Simulation summary

r²SCAN+D3(BJ) gives a sheet of orthorhombic MoSSe (Pnnm) (1L nanosheet) a conduction-band effective mass of 0.46 mₑ.